Computed values

r²SCAN run on CaCu4Au8 in I4/mmm finished: Ca 3d PDOS at E_F (states/eV/Ca atom) = 0.19, Cu 3d PDOS at E_F (states/eV/Cu atom) = 0.10, Au 5d PDOS at E_F (states/eV/Au atom) = 0.067
r²SCAN run on Sc2Ni3Al in P63/mmc finished: absorption cross section per particle volume (C_abs/V) for a small sphere immersed in water, 400 to 700 nm = 18 μm²/μm³, absorption cross section per particle volume (C_abs/V) for a small sphere immersed in water, 700 to 1350 nm = 4.5 μm²/μm³
r²SCAN run on MnCu₃ in P6₃/mmc finished: average Bader volume per Mn atom = 11.2 Å3, average Bader volume per Cu atom = 12.7 Å3
r²SCAN run on Mn₅NiPd₆ in Immm finished: manganese 3d occupation number per atom = 5.4, occupied Mn 3d band center relative to the Fermi level = -3.25 eV, nickel 3d occupation number per atom = 8.8, occupied Ni 3d band center relative to the Fermi level = -1.40 eV, palladium 4d occupation number per atom = 9.4, occupied Pd 4d band center relative to the Fermi level = -3.17 eV
r²SCAN run on Ag₄PoSe in Amm2 finished: silver 4d occupation number per atom = 9.9, occupied Ag 4d band center relative to the Fermi level = -4.31 eV, polonium 6p occupation number per atom = 4.7, occupied Po 6p band center relative to the Fermi level = -2.80 eV, selenium 4p occupation number per atom = 4.9, occupied Se 4p band center relative to the Fermi level = -3.45 eV
r²SCAN run on BaLaPd₈B₂ in P6/mmm finished: volume per atom = 17 Å^3/atom
HSE06 run on Li2VBr2Cl2 in Cmmm finished: calculated lowest direct bandgap = 4.32 eV
r²SCAN run on LaPtIn₂ in Cmcm finished: density of states at the Fermi level with spin-orbit coupling = 0.54 per eV per atom
r²SCAN with spin–orbit coupling run on Cu6TaNbS8 in P-4m2 finished: VB spin splitting = 0.00 meV, conduction-electron spin splitting = 0.00 meV
r²SCAN run on U₂N₃ in P3̄m1 finished: saturation magnetic polarisation J_s = 0.51 T, spin polarisation P(E_F) = 100 %
r²SCAN+rVV10 run on K₃ScU₂Se₆ in C2/m finished: ΔH_f = -1.7 eV/atom
r²SCAN run on BaCa₂Ag₂ in Cmc2₁ finished: real permittivity ε′ at 633 nm = -9.0, imaginary part of the relative permittivity at 633 nm = 5.3